DFT results

Within DFT (PBEsol), the point defect V_O[0] (site 2 of 3) in CaMoSiO5 (space group C2/c) (32 atoms/cell) (remark: doubtful: the moment doesn't fit the electron count, so bands are partly filled on this k-mesh) is found to have a net μ_spin per cell of 7.333 μ_B and a maximum local spin moment of 1.076 μ_B. S substituting for F (6-fold site) in CsNa2F3 (space group Immm) (1 in 15) was studied in DFT (PBEsol), where its net μ_spin per cell equals 1 μ_B and its maximum local spin moment equals 0.698 μ_B.